Crystal	Space group	System	Method	Result
CuPdLa₂Ge₂	P6̄m2	(112̄0) surface plane, film 8.6 angstroms in thickness	PET-OMat-S (machine-learned potential)	γ_surf 1.1 J/m²
Al₂AuZr	-	thin (001)-oriented layer, around 13 Å in thickness, indices relative to the ordered structure's axes, outermost Al exchanged for Ga	optB88-vdW	near-Fermi-level density of states (DOS, window half-width ≈ 0.2 eV) 0.646 states/eV per atom
Cu₂CoLa₈	C2/m	copper-site cadmium (CdCu), 1-in-6 replacement	r2SCAN meta-GGA	substitution energy -0.1 eV
CuBSSe	Cc	(010) surface, 10.8 Å film	PBEsol+D3(BJ)	conduction band minimum below the vacuum level 3.9 eV
AsP	-	atomically thin sheet	GGA-PBEsol	conduction band minimum below the vacuum level 4.0 eV
SnCdSCl₂	Cmcm	atomically thin sheet, 1L	rVV10	electron effective mass 0.64 mₑ
MgPtAu6	C2/m	neutral Mg vacancy, 32-atom cell, from the pure elements	GAM	E_f 2.0 eV
Cr₂CuTe₄	I4₁/amd	copper-site iron (FeCu), 1-in-4 replacement	HSE06 hybrid DFT	substitution energy -0.2 eV